Simulation summary

Cs₂GaLaS₄ in C2; HSE06 hybrid DFT; calculated minimum direct energy gap: 3.47 eV; mass density: 3.28 g/cm³; energy above the convex hull of competing phases: 172 meV/atom
Mn16Al26Pb5 in P4/mmm; r2SCAN meta-GGA; cell volume per atom: 16.2 Å³ per atom
ordered Ca₁₃Te₀.₅S₁₃.₅ in I4/mmm; r2SCAN meta-GGA; cell volume per atom: 23.3 Å³ per atom
calcium diantimonide (CaSb₂) in P2₁/m; DFT (PBE); cell volume per atom: 28.8 Å³ per atom
As₂Ba₂Cd in I4/mmm; HSE06 hybrid DFT; calculated electronic band gap: 0.83 eV
CsTi2SeS3 in R-3m, (0001) surface; DFT (PBE); work function φ: 1.00 eV
HO–Si(NH)–CH2–Si–NH2 dimers; DFT (PBE); ΔE(strain + steric): 1.38 eV per dimer
Ba₂O₆SnZr in Fm3̄m; the learned potential PET-OMATPES (at r2SCAN's structures); formation energy predicted by a machine-learning potential: -3.129 eV/atom; MLIP energy relative to the mixture or to the other trial: -11 meV/atom; ML-potential pressure P at the DFT lattice parameters: -0.1 GPa
rock-salt GeTh; r2SCAN+rVV10; formation energy: -0.90 eV/atom
Ge:Ga ([Ga] = 10^19.85 cm⁻³) grown at 900 °C; r2SCAN (remark: an upper limit); compensating charge density (log10 of the value in cm⁻³): 12
chalcopyrite silver aluminum disulfide, V_Ag; the study of a defect (r2SCAN, against HSE06's band edges, with one trapped carrier's self-interaction removed); ΔEf of the defect at midgap under optimal growth conditions for its formation: -0.10 eV
AlCuS₄Zn₂ in Pnma; HSE06 hybrid DFT; calculated minimum direct energy gap: 3.21 eV
GeNiSr in Cmce; r2SCAN meta-GGA; mass density: 5.27 g/cm³; E_coh: 3.99 eV/atom; total density of states (TDOS) at EF: 0.722 per eV per atom
CuMgSn in F4̄3m; r2SCAN meta-GGA; mass density: 5.83 g/cm³; energy above the convex hull of competing phases: -34 meV/atom; E_coh: 3.13 eV/atom; total density of states (TDOS) at EF: 0.34 per eV per atom
Ca₂S₄Ti in Cmmm; DFT (PBEsol); net magnetization: 0.00 μB per atom
ThPt2Ge2 in I4/mmm, (103) surface; r2SCAN+rVV10; surface energy γ: 1.11 J/m²